Computed values

* Cu₃Sn(001)/SrGeTeO₆(112̄0): r²SCAN+rVV10 shortest distance across 2.04 Å, interface dipole -0.64 eV
* Pm-3m LaZn(111) on Pmc21 AlGaN2(010) [wurtzite (10-10)]: r²SCAN+rVV10 with HSE06 band edges (remark: this method failed a lab check: a barrier's change between two metals on one substrate) electron barrier 2.02 eV, hole barrier 2.37 eV
* CdSnP₂(110) on CuBr(110): HSE06 (remark: not checked against measurements) valence offset (film less substrate) 0.01 eV, conduction offset (film less substrate) -0.96 eV
* amorphous SiO₂/largely crystalline HfO₂ with a layer of Dy oxide at 3.6×10¹⁴ cations/cm²: r2SCAN (remark: a learned potential made the glass; this method failed its lab check) threshold shift -0.096 V, added thickness 1.314 Å, energy per cation from its crystalline oxide -0.164 eV
* Cr(110) on top of Ti₂N(101) (anti-rutile type): r²SCAN+rVV10 work of separation 3.21 J/m², work of adhesion (at most twice the metal's surface energy) 3.21 J/m², contact angle 89 degrees, spacing 1.96 Å
* crystalline TaC on a HfSiO₄ substrate: r2SCAN (remark: a learned potential made the glass) work function of the parted electrode 3.601 eV, unrelaxed work of separation 1.366 J/m²
* crystalline Hf₃Nb on a ZrO₂ substrate, with 2 interfacial O atoms per nm²: r2SCAN (remark: a learned potential made the glass) work function of the parted electrode 3.907 eV, unrelaxed work of separation 4.080 J/m²
* P21/c La2Si2O7(001) on Fm-3m Pt(100): r²SCAN+rVV10 (remark: this method missed its lab check) static permittivity of the film along the normal 10.8
* MnPt(001)/MgO(100): r²SCAN+rVV10 (remark: this method failed a lab check: work of separation) work of separation 1.26 J/m²
* GaN(0001̄)/Ir₂P interface: r2SCAN interface energy 1.42 J/m²
* β-Al₀.₇₅In₀.₅Ga₀.₇₅O₃/β-Al₀.₇₅Ga₁.₂₅O₃ interface, strained to β-Al₁.₂₅In₀.₅Ga₀.₂₅O₃ (010): a dielectric-dependent hybrid with spin–orbit coupling electron barrier from the first layer into the second 0.756 eV, calculated first layer's gap 4.964 eV, calculated second layer's gap 5.715 eV
* Ag(111)/As₂O₅(101): r²SCAN+rVV10 shortest distance across 2.26 Å, interface dipole -1.24 eV
* B₀.₈Hf₀.₂O₁.₃₇N₀.₁₅ on a GaN substrate: r²SCAN with hybrid band edges (remark: a learned potential made the glass; this method failed a lab check: barrier for electrons) electron barrier 3.577 eV
* Ag on AlGaAs2(110): r2SCAN interface energy 0.93 J/m²
* Mo(110)/4H-SiC(0001) contact with H on an interstitial site at the interface, impurity sheet density 1.22×10¹⁴ cm⁻²: HSE06 (remark: the contact is strongly strained; the reference site may not be converged; a lone dopant may differ; an idealized interface; the same calculation in r2SCAN failed its lab check on Si and Ge) segregation energy (from the interior of 4H-SiC) -2.96 eV, segregation energy (from the interior of Mo) -0.90 eV, partition energy (inside Mo less inside 4H-SiC) -2.06 eV
* crystalline Ag3Ni on amorphous HfO2: r2SCAN (remark: a learned potential made the glass) work function of the parted electrode 4.577 eV, unrelaxed work of separation 0.747 J/m²